Computed values

Task: estimate the vdW-DF3-opt1 result for a neutral Zr antisite on the Hf site (Zr_{Hf}) in CGeHfZr (P-6m2, #187) (relative to the pure elements, supercell of 32 atoms) (remark: doubtful: it includes the strain energy of another functional's geometry).
Answer: energy of formation -0.02 eV